DFT results

ordered YIn$_{0.5}$Ga$_{0.5}$O$_3$ (P-6m2, no. 187)
functional: PBEsol
average electron effective mass: 0.37 m₀

ordered Ba$_{0.5}$Sr$_{0.5}$ZrO$_3$ (R3m, no. 160)
functional: rigid-ion Morse (force field)
remark: doubtful
aggregate compressional wave velocity V$_P$: 7.447 km/s
S-wave velocity of the polycrystalline material: 4.232 km/s
Debye temperature from elastic constants: 573.3 K

Cr2 N3 Nb1 (Immm, no. 71)
functional: WC
DOS near E$_F$ (about ±0.2 eV): 0.326 states/eV per atom
degree of spin polarisation around E$_F$: -21.54 %
largest local spin magnetic moment μ$_{spin}$: 2.144 μ_B

SiC3 (Pmm2)
functional: PBE+D3(BJ)
a: 2.738 Å
unit-cell parameter b: 6.446 Å
unit cell dimension c: 4.946 Å
theoretical density: 2.439 g/cm3
⟨d$_{NN}$⟩: 1.521 Å

Sn2S3Se (Ima2), -0.5% biaxial strain in the (001) plane
functional: PBE
total energy per atom referenced to zero strain: 0.434 meV/atom
avg. in-plane stress (+ = tension): -0.407 GPa

In2Te3 (Imm2)
functional: PBE+D3(BJ)
remark: doubtful: the gap is so narrow that the bands may be crossed or inverted
calculated E$_g$^dir: 0.162 eV
measured: In2Te3 (F-43m): smallest direct gap 1.14 eV (298 K)

ZrSn3S8 (R-3m), +1.6% uniaxial strain along [0001], other dimensions held
functional: r²SCAN+D3(BJ)-ATM
calculated E$_g$^dir: 1.023 eV

Mg3HfSn2O9 (P4/mmm)
functional: mBJ
average electron effective mass: 0.36 m₀